Relaxed structures from a DFT study of N on Si's site near the interface of SiO2 on the polar faces of 4H-SiC

They can include metastable forms and reference structures, such as a clean host or a free molecule. Learned potentials proposed many of the starting structures, and made any amorphous part.

A periodic cell (C91H8NO63Si119, charge -1), relaxed in r2SCAN:
282
Lattice="11.0972 0 0 -0.4268 11.089 0 -0.8096 0.6209 25.9901" pbc="T T T"
O 9.563 5.709 0.147
C 4.088 4.715 0.506
C 4.93 1.696 0.639
C 6.232 7.03 0.635
C 3.152 7.663 0.605
C 8.141 9.009 0.628
C 7.944 1.096 0.713
C 7.065 3.991 0.733
C 5.269 9.881 0.75
C 2.284 10.579 0.742
C 10.802 0.106 0.757
C 1.886 2.412 0.762
C 10.011 3.081 0.808
C 0.953 5.348 0.806
C 0.096 8.285 0.759
Si 3.636 2.955 1.232
Si 2.75 5.901 1.189
Si 7.007 10.375 1.224
Si 6.61 2.248 1.328
Si 8.75 4.447 1.333
Si 5.814 5.27 1.279
C 7.425 7.803 1.311
Si 4.875 8.138 1.296
Si 1.848 8.817 1.314
Si 4.013 11.085 1.343
Si 1.433 0.675 1.369
Si 0.61 3.604 1.409
Si 10.638 6.625 1.397
Si 9.878 9.461 1.359
Si 9.618 1.383 1.493
N 8.429 6.909 1.941
C 2.798 5.848 3.128
C 7.071 10.335 3.135
C 1.482 0.671 3.248
C 6.619 2.166 3.213
C 3.645 2.914 3.156
C 8.787 4.343 3.228
C 5.789 5.137 3.183
C 4.895 8.066 3.168
C 1.918 8.805 3.204
C 10.008 9.498 3.249
C 4.049 11.046 3.219
C 9.628 1.375 3.324
C 0.647 3.606 3.28
C -0.187 6.559 3.266
C 8.099 7.16 3.371
Si 6.724 8.482 3.485
Si 6.202 0.418 3.824
Si 3.205 1.185 3.838
Si 5.342 3.405 3.819
Si 2.369 4.135 3.817
Si 4.495 6.355 3.805
Si 1.529 7.062 3.813
Si 3.645 9.3 3.828
Si 0.23 1.894 3.915
Si 8.336 2.624 3.857
Si 10.477 4.846 3.892
Si 7.498 5.535 3.915
Si 0.632 10.023 3.854
Si 8.743 10.736 3.878
Si 9.685 7.791 3.975
C 6.646 8.537 5.648
C 6.2 0.408 5.725
C 3.209 1.172 5.746
C 5.339 3.377 5.729
C 2.37 4.125 5.732
C 4.492 6.336 5.716
C 1.524 7.067 5.728
C 3.641 9.297 5.731
C 0.225 1.893 5.792
C 8.328 2.627 5.752
C 10.468 4.849 5.777
C 7.471 5.56 5.791
C 9.649 7.811 5.832
C 0.652 10.029 5.76
C 8.756 10.745 5.766
Si 7.89 7.329 6.338
Si 4.955 8.067 6.314
Si 7.04 10.233 6.339
Si 1.508 0.665 6.388
Si 9.602 1.384 6.371
Si 6.614 2.127 6.351
Si 3.64 2.89 6.371
Si 0.666 3.626 6.374
Si 8.757 4.346 6.383
Si 5.756 5.102 6.364
Si 2.799 5.846 6.364
Si -0.174 6.573 6.386
Si 1.942 8.793 6.363
Si 10.046 9.536 6.407
Si 4.068 11.018 6.36
C 6.605 2.123 8.246
C 7.889 7.327 8.235
C 4.916 8.062 8.242
C 1.503 0.667 8.286
C 9.6 1.388 8.252
C 3.638 2.883 8.279
C 0.669 3.624 8.259
C 8.759 4.347 8.262
C 5.746 5.106 8.25
C 2.785 5.839 8.273
C -0.18 6.573 8.262
C 1.933 8.794 8.266
C 10.039 9.54 8.292
C 7.038 10.272 8.262
C 4.059 11.017 8.27
Si 7.015 3.852 8.833
Si 9.186 6.112 8.825
Si 7.894 0.907 8.895
Si 4.907 1.647 8.923
Si 1.935 2.397 8.916
Si 10.063 3.1 8.851
Si 4.056 4.606 8.913
Si 1.081 5.342 8.911
Si 6.188 6.832 8.876
Si 3.22 7.566 8.896
Si 0.224 8.3 8.896
Si 8.316 9.042 8.891
Si 5.335 9.778 8.899
Si 2.357 10.519 8.9
Si -0.641 11.266 8.905
C 10.069 3.092 10.716
C 7.001 3.845 10.69
C 9.179 6.118 10.68
C 7.894 0.919 10.819
C 1.926 2.406 10.829
C 4.054 4.606 10.827
C 1.071 5.339 10.825
C 6.182 6.828 10.785
C 3.211 7.566 10.815
C 0.212 8.294 10.793
C 8.311 9.045 10.797
C 5.326 9.782 10.818
C 2.344 10.522 10.797
C -0.65 11.275 10.802
C 4.897 1.647 10.863
Si 8.749 4.352 11.103
Si 1.489 0.673 11.407
Si 9.601 1.423 11.448
Si 6.621 2.16 11.446
Si 5.787 5.091 11.389
Si -0.241 6.56 11.397
Si 7.897 7.299 11.387
Si 1.915 8.798 11.413
Si 10.028 9.541 11.394
Si 7.034 10.278 11.436
Si 3.618 2.897 11.497
Si 0.622 3.618 11.455
Si 2.781 5.843 11.452
Si 4.917 8.059 11.457
Si 4.037 10.995 11.471
C 8.749 4.338 12.831
C 1.486 0.675 13.27
C 5.825 5.081 13.277
C -0.275 6.533 13.306
C 7.91 7.271 13.292
C 1.888 8.796 13.293
C 10.024 9.557 13.269
C 7.027 10.281 13.335
C 9.592 1.451 13.432
C 6.629 2.176 13.388
C 0.575 3.623 13.412
C 2.793 5.858 13.364
C 4.927 8.055 13.412
C 4.026 10.98 13.402
C 3.592 2.917 13.471
Si 7.646 5.438 13.805
Si 8.365 2.878 13.886
Si 10.206 4.792 13.856
Si 4.561 6.299 13.927
Si 1.431 7.073 13.897
Si 9.605 7.815 13.855
Si 0.625 10.042 13.885
Si 8.737 10.777 13.933
Si 6.173 0.43 13.967
Si 3.169 1.143 13.971
Si 0.231 1.873 13.991
Si 5.356 3.413 13.967
Si 2.254 4.194 14.044
Si 6.669 8.528 13.967
Si 3.562 9.217 14.033
C 8.73 4.405 15.157
H 1.27 7.153 15.344
O 9.542 7.95 15.49
O 0.666 10.207 15.536
O 6.034 0.452 15.587
O 2.949 1.019 15.607
O 5.51 3.627 15.605
O 4.782 6.165 15.563
O 6.99 8.569 15.606
O 8.74 10.524 15.57
O 0.421 1.659 15.658
O 1.985 4.481 15.663
O 3.318 8.949 15.656
Si 8.489 9.013 16.137
Si 1.516 0.541 16.225
H 8.711 4.447 16.243
Si 5.17 4.913 16.528
Si 6.17 0.788 17.146
H 10.358 1.757 17.083
Si 2.381 5.133 17.101
O 2.433 6.749 17.102
Si 3.048 8.254 17.112
O 7.4 1.822 17.314
O 3.861 4.563 17.416
O 4.832 1.515 17.732
O 6.25 5.292 17.666
O 8.747 8.965 17.709
O 4.501 8.205 17.805
O 1.171 11.497 17.832
O 9.969 1.546 17.943
O 6.02 10.448 17.879
O 2.033 9.097 18.059
O 1.465 4.599 18.325
Si 8.563 2.172 18.383
O 8.691 3.79 18.544
Si 5.541 9.098 18.644
O 8.918 6.489 18.713
Si 8.358 7.998 18.94
Si 1.423 10.314 18.942
O 6.746 8.092 19.029
Si 4.505 2.255 19.145
O 2.95 2.663 19.333
Si 5.846 5.064 19.26
O 5.453 3.51 19.433
Si 8.664 5.092 19.511
Si 1.815 3.754 19.68
H 4.792 5.962 19.72
O 0.031 9.992 19.695
O 8.106 1.456 19.761
O 4.827 9.571 20.001
O 7.185 5.262 20.15
O 2.463 10.677 20.146
O 0.464 3.022 20.203
O 4.927 1.175 20.258
O 8.997 8.585 20.287
O 9.744 4.879 20.688
Si 4.006 10.787 20.658
Si 10.03 9.689 20.849
O 2.294 4.751 20.897
Si 8.595 1.168 21.269
Si -0.579 3.596 21.323
O 9.187 10.995 21.291
O 9.447 2.474 21.728
O 0.755 6.654 21.902
O 7.268 0.941 22.179
Si 1.526 5.265 22.246
O -0.367 9.033 22.152
O 4.41 10.724 22.216
O 0.344 4.161 22.55
Si 0.037 7.683 22.925
Si 5.551 11.532 23.055
O 2.481 5.55 23.516
O 9.784 7.008 23.604
O 5.205 1.59 23.858
O 1.126 7.972 24.075
O 4.072 3.743 24.204
O 8.783 4.549 24.181
O 3.941 8.229 24.226
O 6.771 8.182 24.234
O 6.086 10.566 24.206
O 9.774 2.097 24.324
O 5.054 6.032 24.265
O 2.369 10.156 24.312
O 8.652 10.46 24.294
O -0.03 11.272 24.321
O 2.601 1.618 24.367
Si 3.659 5.227 24.606
Si 9.59 5.861 24.733
Si 4.051 2.251 24.756
Si 5.343 7.555 24.777
Si 2.451 8.604 24.762
Si 7.292 9.669 24.786
Si 1.474 11.35 24.896
Si 9.603 11.67 24.885
Si 8.795 3.158 25.079
O 7.442 2.187 25.302
O -0.01 5.646 25.341
H 6.265 4.577 25.629
H 4.427 10.511 25.648
H 0.986 3.055 25.658
H -0.714 8.89 25.654

A periodic cell (C91H8NO63Si119, charge -1), relaxed in r2SCAN:
282
Lattice="11.0972 0 0 -0.4268 11.089 0 -0.8096 0.6209 25.9901" pbc="T T T"
C 4.124 4.71 0.528
C 8.144 9.028 0.497
C 3.162 7.643 0.613
C 7.965 1.083 0.719
C 4.963 1.692 0.654
C 0.987 5.269 0.697
C 6.273 7.07 0.675
C 10.813 0.056 0.762
C 1.918 2.37 0.771
C 10.058 3.012 0.834
C 7.17 4.017 0.813
C 0.11 8.211 0.807
C 5.267 9.879 0.758
C 2.292 10.552 0.754
C 7.585 7.756 1.056
Si 3.652 2.936 1.24
Si 2.734 5.87 1.171
Si 10.551 6.391 1.216
Si 6.999 10.372 1.211
Si 6.649 2.263 1.347
Si 5.855 5.239 1.307
Si 4.849 8.156 1.317
Si 1.82 8.787 1.33
Si 1.435 0.644 1.372
Si 0.635 3.57 1.387
Si 9.903 9.392 1.36
Si 4.006 11.086 1.353
Si 9.643 1.345 1.498
Si 8.935 4.433 1.488
N 8.369 7.371 2.014
C 2.75 5.839 3.125
C 6.602 2.147 3.236
C 3.623 2.898 3.169
C 5.745 5.116 3.206
C -0.257 6.536 3.244
C 4.874 8.072 3.203
C 1.886 8.79 3.222
C 7.038 10.278 3.154
C 4.023 11.034 3.234
C 1.456 0.654 3.258
C 9.598 1.357 3.34
C 0.623 3.599 3.276
C 9.97 9.485 3.261
C 8.743 4.301 3.356
C 7.898 7.225 3.387
Si 6.17 0.413 3.835
Si 3.174 1.174 3.848
Si 5.312 3.382 3.835
Si 2.337 4.123 3.819
Si 4.445 6.337 3.815
Si 1.446 7.044 3.803
Si 6.595 8.538 3.84
Si 3.587 9.296 3.847
Si 0.204 1.885 3.918
Si 8.306 2.602 3.91
Si 10.449 4.845 3.912
Si 7.448 5.513 3.925
Si 9.617 7.761 3.933
Si 0.595 10.006 3.862
Si 8.725 10.72 3.892
C 6.17 0.399 5.742
C 5.315 3.369 5.747
C 2.345 4.114 5.74
C 4.455 6.332 5.731
C 1.488 7.057 5.735
C 6.591 8.544 5.743
C 3.181 1.162 5.758
C 0.198 1.883 5.802
C 8.297 2.6 5.798
C 10.45 4.833 5.803
C 7.441 5.567 5.803
C 9.605 7.791 5.819
C 3.603 9.29 5.752
C 0.616 10.017 5.771
C 8.721 10.731 5.784
Si 1.478 0.654 6.398
Si 9.578 1.372 6.394
Si 6.585 2.119 6.378
Si 3.612 2.882 6.383
Si 0.641 3.615 6.388
Si 8.736 4.334 6.393
Si 5.725 5.096 6.377
Si 2.758 5.836 6.373
Si -0.207 6.56 6.389
Si 7.876 7.31 6.378
Si 4.882 8.053 6.368
Si 1.9 8.779 6.374
Si 10.013 9.515 6.41
Si 7.014 10.261 6.392
Si 4.034 11.012 6.377
C 1.478 0.658 8.297
C 9.579 1.377 8.273
C 6.577 2.114 8.269
C 3.612 2.875 8.291
C 0.646 3.614 8.274
C 8.732 4.342 8.275
C 5.72 5.1 8.263
C 2.757 5.832 8.285
C -0.209 6.568 8.271
C 7.861 7.322 8.258
C 4.883 8.054 8.271
C 1.904 8.785 8.279
C 10.012 9.528 8.3
C 7.012 10.269 8.292
C 4.033 11.01 8.285
Si 6.99 3.846 8.848
Si 9.163 6.103 8.841
Si 7.872 0.907 8.92
Si 4.88 1.641 8.94
Si 1.91 2.389 8.929
Si 10.041 3.093 8.863
Si 4.028 4.599 8.924
Si 1.054 5.335 8.921
Si 6.161 6.822 8.897
Si 3.185 7.556 8.917
Si 0.197 8.29 8.91
Si 8.296 9.037 8.912
Si 5.306 9.774 8.922
Si 2.33 10.511 8.913
Si -0.663 11.255 8.918
C 10.049 3.087 10.728
C 6.981 3.841 10.703
C 9.159 6.113 10.694
C 7.874 0.915 10.836
C 1.906 2.401 10.841
C 4.033 4.602 10.837
C 1.05 5.335 10.836
C 6.162 6.823 10.799
C 3.189 7.56 10.831
C 0.191 8.289 10.806
C 8.293 9.039 10.811
C 5.306 9.777 10.832
C 2.325 10.516 10.809
C -0.669 11.267 10.814
C 4.876 1.643 10.877
Si 8.729 4.347 11.116
Si 1.471 0.667 11.417
Si 5.766 5.086 11.401
Si -0.261 6.555 11.411
Si 7.878 7.293 11.403
Si 1.893 8.793 11.427
Si 10.01 9.536 11.409
Si 7.017 10.273 11.448
Si 9.584 1.418 11.461
Si 6.602 2.157 11.46
Si 3.598 2.894 11.508
Si 0.603 3.614 11.466
Si 2.76 5.837 11.466
Si 4.897 8.055 11.471
Si 4.018 10.991 11.483
C 8.733 4.334 12.842
C 1.473 0.672 13.276
C 5.81 5.077 13.285
C -0.291 6.53 13.319
C 7.895 7.267 13.305
C 1.873 8.793 13.305
C 10.01 9.553 13.282
C 7.016 10.275 13.34
C 9.579 1.448 13.443
C 6.614 2.173 13.398
C 0.561 3.623 13.422
C 2.778 5.856 13.376
C 4.913 8.053 13.419
C 4.015 10.977 13.409
C 3.578 2.917 13.477
Si 7.631 5.434 13.816
Si 8.351 2.874 13.898
Si 10.19 4.788 13.868
Si 4.548 6.297 13.935
Si 1.416 7.07 13.911
Si 9.59 7.812 13.87
Si 0.612 10.041 13.896
Si 8.724 10.775 13.942
Si 6.165 0.423 13.972
Si 3.159 1.143 13.971
Si 0.22 1.872 13.995
Si 5.343 3.41 13.977
Si 6.655 8.524 13.979
Si 3.55 9.215 14.04
Si 2.242 4.192 14.056
C 8.715 4.403 15.167
H 1.255 7.15 15.357
O 9.527 7.95 15.504
O 0.658 10.211 15.545
O 6.062 0.421 15.589
O 2.951 1.021 15.604
O 5.506 3.63 15.611
O 4.783 6.17 15.568
O 6.977 8.57 15.616
O 8.727 10.524 15.578
O 0.424 1.666 15.658
O 1.986 4.48 15.676
O 3.315 8.951 15.66
Si 8.475 9.015 16.148
Si 1.519 0.548 16.223
H 8.694 4.446 16.253
Si 5.178 4.921 16.533
Si 6.21 0.774 17.143
H 10.401 1.788 17.063
Si 2.389 5.139 17.109
O 2.434 6.755 17.105
Si 3.06 8.256 17.118
O 7.446 1.8 17.306
O 3.871 4.577 17.423
O 4.872 1.522 17.689
O 6.267 5.299 17.662
O 8.733 8.983 17.719
O 1.623 0.429 17.823
O 4.522 8.197 17.792
O 10.019 1.577 17.927
O 6.036 10.443 17.9
O 2.059 9.113 18.062
O 1.486 4.599 18.338
Si 8.608 2.189 18.365
O 8.713 3.812 18.5
O 8.931 6.512 18.709
Si 5.546 9.089 18.653
Si 1.434 10.334 18.928
Si 8.365 8.014 18.956
Si 4.539 2.247 19.105
O 6.752 8.092 19.057
O 2.976 2.617 19.263
Si 5.876 5.06 19.26
O 5.471 3.507 19.416
Si 8.697 5.1 19.487
O 0.018 10.026 19.627
Si 1.874 3.721 19.663
H 4.83 5.962 19.731
O 8.175 1.493 19.757
O 4.799 9.55 19.996
O 7.222 5.244 20.141
O 2.455 10.7 20.147
O 4.966 1.158 20.204
O 0.522 3.013 20.204
O 9.009 8.616 20.295
O 9.804 4.889 20.635
Si 4.006 10.793 20.637
Si 10.067 9.716 20.823
O 2.446 4.664 20.878
Si 8.656 1.209 21.269
Si -0.513 3.632 21.307
O 9.232 11.019 21.302
O 9.516 2.509 21.735
O 1.084 6.73 21.728
O 7.299 0.996 22.146
O -0.23 9.046 22.058
Si 1.675 5.282 22.18
O 4.419 10.768 22.191
O 0.428 4.252 22.49
Si 0.212 7.655 22.741
Si 5.565 11.597 23.001
O 10.011 6.786 23.18
O 2.574 5.559 23.495
O 5.223 1.639 23.823
O 1.164 7.937 24.021
O 4.11 3.752 24.237
O 8.811 4.584 24.209
O 3.947 8.236 24.242
O 6.729 8.235 24.156
O 8.676 10.479 24.234
O 6.092 10.628 24.15
O 9.772 2.108 24.343
O 2.365 10.145 24.32
O -0.013 11.3 24.318
O 2.638 1.607 24.387
O 5.1 6.048 24.352
Si 9.69 5.96 24.542
Si 3.696 5.231 24.635
Si 7.297 9.713 24.666
Si 4.081 2.256 24.767
Si 5.354 7.593 24.772
Si 2.444 8.592 24.758
Si 1.484 11.348 24.908
Si 9.615 11.68 24.884
Si 8.814 3.2 25.097
O 0.04 5.56 25.242
O 7.447 2.202 25.322
O 8.98 6.949 25.588
H 1.008 3.025 25.668
H 6.404 4.636 25.709
H -0.697 8.867 25.701
H 4.416 10.497 25.655

A periodic cell (C91H8NO63Si119, charge -3), relaxed in r2SCAN:
282
Lattice="11.0972 0 0 -0.4268 11.089 0 -0.8096 0.6209 25.9901" pbc="T T T"
C 4.11 4.716 0.519
C 3.116 7.659 0.597
C 8.111 9.044 0.645
C 7.937 1.116 0.72
C 4.949 1.706 0.658
C 0.943 5.31 0.715
C 6.194 7.062 0.651
C 10.795 0.071 0.781
C 1.899 2.391 0.778
C 10.042 3.012 0.834
C 7.161 4.038 0.816
C 0.064 8.218 0.824
C 5.245 9.892 0.756
C 2.269 10.563 0.757
Si 3.639 2.957 1.235
Si 2.703 5.885 1.155
Si 6.986 10.408 1.218
Si 5.858 5.28 1.298
Si 10.372 6.408 1.266
Si 4.824 8.146 1.29
Si 1.781 8.783 1.323
Si 1.419 0.663 1.375
Si 6.642 2.296 1.353
Si 0.607 3.603 1.382
C 7.367 7.864 1.351
Si 9.879 9.411 1.372
Si 3.994 11.092 1.351
Si 9.62 1.361 1.499
Si 8.922 4.471 1.502
N 8.348 6.983 1.956
C 2.761 5.848 3.121
C 7.041 10.356 3.142
C 6.596 2.169 3.243
C 3.627 2.917 3.17
C 5.765 5.145 3.208
C 4.853 8.073 3.17
C 1.889 8.8 3.221
C 4.023 11.047 3.233
C 1.46 0.669 3.263
C 9.601 1.369 3.345
C 0.623 3.611 3.28
C -0.235 6.545 3.276
C 9.98 9.495 3.272
C 8.743 4.303 3.375
C 8.041 7.186 3.402
Si 6.688 8.499 3.423
Si 6.175 0.426 3.83
Si 3.18 1.188 3.84
Si 5.324 3.413 3.827
Si 2.338 4.139 3.807
Si 4.459 6.357 3.796
Si 1.46 7.049 3.791
Si 3.607 9.298 3.829
Si 0.204 1.9 3.911
Si 8.307 2.612 3.907
Si 10.446 4.858 3.903
Si 7.477 5.541 3.935
Si 0.601 10.014 3.855
Si 8.72 10.732 3.884
Si 9.663 7.772 3.96
C 6.176 0.406 5.743
C 2.351 4.123 5.741
C 4.467 6.338 5.725
C 1.503 7.064 5.739
C 6.615 8.542 5.689
C 3.617 9.297 5.744
C 3.188 1.172 5.76
C 0.204 1.891 5.805
C 8.303 2.604 5.805
C 5.321 3.378 5.75
C 10.455 4.839 5.812
C 7.449 5.565 5.825
C 9.624 7.805 5.846
C 0.629 10.026 5.774
C 8.732 10.739 5.785
Si 7.867 7.334 6.343
Si 4.933 8.069 6.316
Si 7.016 10.228 6.345
Si 1.486 0.662 6.387
Si 9.582 1.374 6.384
Si 6.591 2.122 6.368
Si 3.62 2.892 6.371
Si 0.646 3.624 6.379
Si 8.74 4.34 6.388
Si 5.736 5.106 6.368
Si 2.775 5.848 6.36
Si -0.195 6.569 6.382
Si 1.919 8.785 6.36
Si 10.022 9.525 6.405
Si 4.045 11.015 6.361
C 1.487 0.664 8.3
C 9.588 1.382 8.276
C 6.584 2.12 8.271
C 3.62 2.88 8.293
C 0.655 3.618 8.278
C 8.742 4.344 8.285
C 5.726 5.105 8.268
C 2.767 5.836 8.287
C -0.197 6.572 8.277
C 7.872 7.326 8.258
C 4.894 8.059 8.26
C 1.914 8.791 8.279
C 10.022 9.537 8.307
C 7.021 10.273 8.284
C 4.041 11.014 8.284
Si 6.998 3.852 8.841
Si 9.17 6.11 8.831
Si 7.879 0.905 8.904
Si 4.888 1.644 8.928
Si 1.919 2.393 8.92
Si 10.049 3.098 8.857
Si 4.038 4.605 8.916
Si 1.064 5.34 8.912
Si 6.172 6.831 8.881
Si 3.201 7.562 8.899
Si 0.207 8.296 8.9
Si 8.3 9.041 8.897
Si 5.319 9.775 8.902
Si 2.34 10.515 8.903
Si -0.655 11.261 8.912
C 10.058 3.089 10.731
C 6.988 3.844 10.705
C 9.168 6.115 10.695
C 7.883 0.918 10.836
C 1.915 2.403 10.844
C 4.041 4.604 10.84
C 1.059 5.337 10.838
C 6.169 6.826 10.799
C 3.197 7.563 10.829
C 0.2 8.292 10.807
C 8.301 9.043 10.812
C 5.314 9.78 10.831
C 2.333 10.519 10.81
C -0.66 11.271 10.818
C 4.884 1.645 10.878
Si 8.737 4.35 11.108
Si 1.479 0.67 11.413
Si 5.774 5.09 11.393
Si -0.252 6.558 11.402
Si 7.886 7.297 11.391
Si 1.903 8.795 11.418
Si 10.018 9.538 11.401
Si 7.024 10.275 11.439
Si 9.591 1.42 11.453
Si 6.61 2.159 11.451
Si 3.606 2.896 11.5
Si 0.611 3.616 11.459
Si 2.769 5.841 11.457
Si 4.905 8.057 11.459
Si 4.027 10.993 11.474
C 8.741 4.335 12.839
C 1.48 0.673 13.28
C 5.817 5.079 13.287
C -0.282 6.531 13.318
C 7.902 7.269 13.302
C 1.881 8.794 13.305
C 10.018 9.554 13.282
C 7.022 10.276 13.341
C 9.585 1.449 13.448
C 6.621 2.173 13.4
C 0.568 3.623 13.426
C 2.786 5.857 13.376
C 4.919 8.053 13.42
C 4.022 10.978 13.411
C 3.586 2.917 13.48
Si 7.638 5.436 13.81
Si 8.358 2.875 13.893
Si 10.198 4.79 13.863
Si 4.555 6.298 13.931
Si 1.423 7.071 13.905
Si 9.597 7.812 13.862
Si 0.619 10.041 13.893
Si 8.73 10.775 13.939
Si 6.172 0.424 13.969
Si 3.166 1.143 13.97
Si 0.227 1.872 13.998
Si 5.35 3.41 13.973
Si 6.661 8.524 13.971
Si 3.558 9.216 14.036
Si 2.25 4.192 14.051
C 8.722 4.404 15.165
H 1.264 7.151 15.353
O 9.534 7.946 15.5
O 0.668 10.209 15.547
O 6.063 0.424 15.591
O 2.958 1.021 15.607
O 5.508 3.626 15.613
O 4.785 6.168 15.57
O 6.981 8.565 15.614
O 8.732 10.52 15.579
O 0.429 1.661 15.667
O 1.994 4.479 15.676
O 3.321 8.95 15.663
Si 8.479 9.009 16.141
Si 1.528 0.545 16.226
H 8.701 4.445 16.251
Si 5.181 4.917 16.531
Si 6.207 0.762 17.147
H 10.385 1.761 17.075
Si 2.392 5.134 17.109
O 2.436 6.751 17.111
Si 3.065 8.251 17.117
O 7.438 1.791 17.323
O 3.875 4.575 17.425
O 4.868 1.494 17.711
O 6.267 5.289 17.666
O 8.735 8.964 17.712
O 4.527 8.185 17.792
O 1.212 11.508 17.828
O 10.006 1.55 17.941
O 6.045 10.426 17.892
O 2.071 9.107 18.07
O 1.488 4.59 18.333
Si 8.598 2.166 18.39
O 8.708 3.79 18.516
O 8.926 6.492 18.71
Si 5.55 9.078 18.653
Si 1.447 10.328 18.942
Si 8.368 8 18.953
Si 4.533 2.227 19.123
O 6.755 8.079 19.053
O 2.972 2.611 19.264
Si 5.872 5.044 19.262
O 5.47 3.49 19.412
Si 8.694 5.083 19.498
O 0.024 10.022 19.628
Si 1.867 3.715 19.667
H 4.824 5.942 19.731
O 8.158 1.466 19.775
O 4.803 9.547 19.989
O 7.215 5.231 20.143
O 4.954 1.151 20.235
O 0.51 3.005 20.192
O 2.469 10.682 20.165
O 9.017 8.606 20.282
O 9.799 4.874 20.641
Si 4.021 10.776 20.673
Si 10.073 9.702 20.829
O 2.435 4.657 20.876
Si 8.645 1.182 21.295
Si -0.518 3.614 21.315
O 9.234 11.002 21.297
O 9.508 2.491 21.723
O 1.045 6.697 21.722
O -0.225 9.025 22.046
O 7.301 0.959 22.174
Si 1.662 5.267 22.193
O 4.466 10.718 22.211
O 0.428 4.217 22.489
Si 0.192 7.632 22.755
Si 5.585 11.555 23.073
O 9.979 6.788 23.184
O 2.559 5.538 23.493
O 5.197 1.61 23.822
O 1.164 7.923 23.999
O 4.103 3.742 24.22
O 8.799 4.584 24.2
O 3.925 8.233 24.227
O 6.713 8.237 24.203
O 6.118 10.623 24.236
O 9.722 2.092 24.339
O 5.078 6.046 24.291
O 2.323 10.146 24.301
O 8.66 10.447 24.304
O -0.038 11.321 24.321
O 2.626 1.606 24.387
Si 3.698 5.225 24.638
Si 9.64 5.979 24.568
Si 4.07 2.253 24.78
Si 5.332 7.578 24.798
Si 2.43 8.595 24.759
Si 7.297 9.67 24.812
Si 1.46 11.351 24.917
Si 9.588 11.676 24.915
Si 8.789 3.208 25.11
O -0.005 5.599 25.248
O 7.406 2.243 25.315
O 8.894 6.968 25.576
H 0.992 3.042 25.674
H 6.404 4.642 25.712
H -0.745 8.848 25.718
H 4.395 10.524 25.653
